the reaction CH3* + O* → CH2* + OH* on Mo(111)
functional: optB88-vdW//rev-vdW-DF2
remark: the same calculation in rev-vdW-DF2 missed its lab check
ΔE‡ from the separately adsorbed reactants: 1.12 eV

surface reaction Si3H8* + I* → SiH3SiH2SiH2* + HI* on the Si-terminated (112) surface of tetragonal MoSi2
functional: optB88-vdW//rev-vdW-DF2
remark: the same calculation in rev-vdW-DF2 missed its lab check
ΔE‡ from the separately adsorbed reactants: 1.23 eV

H2O* + F* → HF* + OH* step on the (0001) surface of Ru
functional: r2SCAN+rVV10//rev-vdW-DF2
remark: the same calculation in rev-vdW-DF2 missed its lab check; a lower minimum lies just before the saddle
ΔE‡ from the separately adsorbed reactants: 0.32 eV

the reaction Ir(CO)3* + AlH3Cl* → IrH(CO)3* + AlH2Cl* on Ir(111)
functional: optB88-vdW//rev-vdW-DF2
remark: the same calculation in rev-vdW-DF2 missed its lab check; a bond is so stretched that an adsorbate may be little more than its pieces; an earlier saddle may be higher
ΔE‡ from the separately adsorbed reactants: 0.37 eV